{"formula": "Hg2Mn3O8", "sg": "C2/m", "xc": "r2SCAN+U", "remark": "without LO-TO splitting", "highest-frequency Γ mode without LO–TO splitting [cm-1]": 672}